Within CCSD(T) at the basis limit, Al(SiH$_{3}$) insertion into H$_{3}$Si-Br is found to have a dissociation energy of the complex back to reactants of 18.80 kJ/mol, a barrier to insertion of 14.46 kJ/mol and a reaction energy E$_{rxn}$ of -202.44 kJ/mol.

Within CCSD(T) at the basis limit, Al(CH$_{3}$) insertion into ClH$_{2}$Si-Cl is found to have a dissociation energy of the complex back to reactants of 8.25 kJ/mol, a barrier to insertion of 26.29 kJ/mol and a reaction energy E$_{rxn}$ of -180.31 kJ/mol.

Within r2SCAN (PySCF), AlCl insertion into H$_{3}$CH$_{2}$Si-Cl is found to have a dissociation energy of the complex back to reactants of 11.62 kJ/mol.

the insertion of CF(OH) into H3Si-NH2 was studied in ωB97M-V (PySCF, def2-TZVPD, basis: def2-QZVPPD), where its dissociation energy of the complex back to reactants equals -62.60 kJ/mol.

the pathway for SiHCl insertion into the H$_{3}$Si-NH$_{2}$ bond was studied in CCSD(T) at the basis limit, where its dissociation energy of the complex back to reactants equals 86.44 kJ/mol, its barrier to insertion equals -20.66 kJ/mol and its reaction energy E$_{rxn}$ equals -201.64 kJ/mol.

the insertion of SiCl(SiH3) into H3Si-NH2 was studied in CCSD(T) (PySCF, jul-cc-pV(D+d)Z), where its dissociation energy of the complex back to reactants equals 90.07 kJ/mol.

the insertion of Al(NH2) into H3CH2Si-NH2 was studied in CCSD(T) at the basis limit, where its dissociation energy of the complex back to reactants equals 28.78 kJ/mol, its barrier to insertion equals 52.36 kJ/mol and its reaction energy E$_{rxn}$ equals -124.02 kJ/mol.

the pathway for AlH insertion into the H$_{3}$Si-SH bond was studied in ωB97M-V (PySCF, def2-TZVPD), where its dissociation energy of the complex back to reactants equals 33.92 kJ/mol.

SiHCl insertion into ClH$_{2}$Si-Cl was studied in CCSD(T) at the basis limit, where its dissociation energy of the complex back to reactants equals 19.04 kJ/mol, its barrier to insertion equals 2.76 kJ/mol and its reaction energy E$_{rxn}$ equals -180.34 kJ/mol.

CH(NH$_{2}$) insertion into FH$_{2}$Si-Cl was studied in CCSD(T) at the basis limit, where its dissociation energy of the complex back to reactants equals 3.47 kJ/mol, its barrier to insertion equals -45.08 kJ/mol and its reaction energy E$_{rxn}$ equals -112.79 kJ/mol.

SiCl$_{2}$ insertion into ClH$_{2}$Si-Cl was studied in CCSD(T) at the basis limit, where its dissociation energy of the complex back to reactants equals 12.39 kJ/mol, its barrier to insertion equals 43.47 kJ/mol and its reaction energy E$_{rxn}$ equals -136.18 kJ/mol.

Within MP2 (PySCF, basis: jun-cc-pV(Q+d)Z), the pathway for Al(NH$_{2}$) insertion into the H$_{3}$Si-SH bond is found to have a dissociation energy of the complex back to reactants of 12.08 kJ/mol.

Within CCSD(T) (Psi4, basis: cc-pV(T+d)Z), the insertion of AlH into H3Si-NHSiH3 is found to have a dissociation energy of the complex back to reactants of 35.25 kJ/mol.